Computed values

Crystal, Symmetry, System, Functional, Positron lifetime with Co2 missing [ps]
Fe2Co3Ge, #164, vacancy: Co2, "two-component LDA, unrelaxed", 164